First-principles data

formula & symmetry & system & method & result \\
\hline
palmierite-type Ba$_3$O$_8$V$_2$ & - & $\mathrm{Zr_{V}}$ defect, 1-in-4 replacement & LDA & net spin magnetic moment per cell 1 Bohr magnetons; largest local spin magnetic moment μ$_{spin}$ 0.384 Bohr magnetons \\
GeS$_3$Sn & P2$_1$/c, no. 14 & $\mathrm{Bi_{S}}$ defect (site 2 of 3), 1-in-24 replacement & HSE06 & calculated energy gap between occupied and unoccupied states 0.969 eV; net spin magnetic moment per cell 1 Bohr magnetons; largest local spin magnetic moment μ$_{spin}$ 0.232 Bohr magnetons \\